DFT results

When H migration by the interstitial mechanism in WS2 (bulk 2H, charge -1) is calculated with hybrid DFT (HSE06) (remark: r2SCAN's barrier changed by -0.10 eV from the smaller supercell to the larger, so it may not be converged in the cell's size; this method missed its lab check), the activation energy for migration in the (0 0 1) plane is 0.50 eV.